Calculated properties

compound & symmetry & method & result \\
\hline
Ba3Sc2Ge4O14 & C2 & r2SCAN + spin-orbit coupling & valence spin splitting 2 meV; conduction spin splitting 0.00 meV \\
LiSrSeBr & R-3m & r2SCAN + spin-orbit coupling & valence spin splitting 0.00 meV; valence spin splitting coefficient α 0.00 eV Å; conduction spin splitting 0.00 meV; conduction spin splitting coefficient α 0.00 eV Å \\
monoclinic Br1 O3 Ti1 Y1 & C2/m & r2SCAN + spin-orbit coupling & valence spin splitting 0.00 meV; valence spin splitting coefficient α 0.00 eV Å; conduction spin splitting 0.00 meV; conduction spin splitting coefficient α 0.00 eV Å \\
monoclinic Br8 Pb2 Sn1 Sr1 & P2/m & r2SCAN + spin-orbit coupling & valence spin splitting 0.00 meV; valence spin splitting coefficient α 0.00 eV Å; conduction spin splitting 0.00 meV; conduction spin splitting coefficient α 0.00 eV Å \\